[DFT-r2SCAN] TlGaTeSe in No. 40, As(Se) (site 2 of 2), sublattice concentration 1/8: calculated widest gap near the Fermi level = 0.682 eV, calculated gap between filled and empty levels = 0.000 eV